Calculations on Pd<sub>3</sub>PtP (space group C2/m) with GGA-PBEsol yield a formation energy of -0.42 eV/atom. With RPA@r2SCAN, we obtain for NbTiS<sub>4</sub> (space group P2/m) an energy of mixing from TiS2 and NbS2 in the P-3m1 structure of 3.703 meV/atom. With r2SCAN+D3(BJ), we obtain for Ga<sub>5</sub>InP<sub>3</sub>As<sub>3</sub> (space group P3m1) a theoretical widest gap near the Fermi level of 0.699 eV and a theoretical gap between filled and empty levels of 0.699 eV. Calculations on the (100) Ni<sub>2</sub>Hf<sub>2</sub>Mg surface (space group P4/mbm) (3.6 Å slab) with MACE-MPA-0 (machine-learned potential) yield a surface energy of 1.72 J/m2.